Within B2GP-PLYP-D3(BJ)//ωB97X-D3(BJ), dissociative electron attachment to gas-phase Mo(CO)5(PF3) forming PF3⁻ and Mo(CO)5 (remark: not checked against measurements) is found to have a thermochemical threshold Eth(0 K) of 2.12 eV.
the reaction cyclo[C(CH2CH3)(Si)CHCHCHCH]* → (EtCp)* + Si* on Ni/Si-terminated NiSi(111) was studied in harmonic transition-state theory on r2SCAN+rVV10//rev-vdW-DF2 (remark: the same calculation in rev-vdW-DF2 missed its lab check on barriers), where its 200 °C forward rate constant, log10(k/s⁻¹) equals 9.8, its 300 °C forward rate constant, log10(k/s⁻¹) equals 10.5, its 400 °C forward rate constant, log10(k/s⁻¹) equals 11.0 and its log10 of the backward rate constant in site⁻¹ s⁻¹ at 300 °C and unit coverages equals 2.4.
Within RPBE, (11-21)[1-100] STGB in hcp Hf (remark: the same calculation in r2SCAN missed its lab check) is found to have a grain boundary formation energy of 0.380 J m⁻².
lanthanum-doped tetragonal ZrO2 (space group P42/nmc) with La on 18.8% of its cation sites and compensating vacancies on 4.69% of its O sites (0 GPa, Zr26La6O61 quasirandom supercell, single configuration) was studied in HSE06 (remark: not checked against measurements; the tetragonal cell is distorted, and is tetragonal only on average; nearer to cubic than to tetragonal), where its calculated band-gap energy (counting any defect levels) equals 5.26 eV.